Computed values

According to RPBE, the (001) surface plane of monoclinic Mo2CoAs3 (molybdenum cobalt arsenide) (P2_1/m, no. 11) (remark: on (001), next to Co) has an energy of H2's fragments side by side in RPBE of -0.06 eV.

At the RPBE level, the (010) surface plane of CrB-type ScSi (Cmcm, no. 63) (remark: on (010), next to Sc) shows an energy of H2's fragments side by side in RPBE of 0.03 eV.

According to RPBE, the (001) surface plane of monoclinic RbV4O10 (rubidium vanadium oxide) (C2/m, no. 12) (remark: on (001), next to O and V) has an energy of H2's fragments side by side in RPBE of 1.50 eV.

According to RPBE, the (112) surface plane of monoclinic Ba2LaReO6 (barium lanthanum rhenium oxide) (C2/m, no. 12) (remark: on (112), nearest to La and O) has an energy of H2's fragments side by side in RPBE of -0.11 eV.

At the RPBE level, the (001) surface plane of tetragonal Ag9Ru10Zr5Sc10Si (I4, no. 79) (remark: on the Ag4Si side of (001), next to Ag, Sc and Si) shows an energy of H2's fragments side by side in RPBE of 0.08 eV.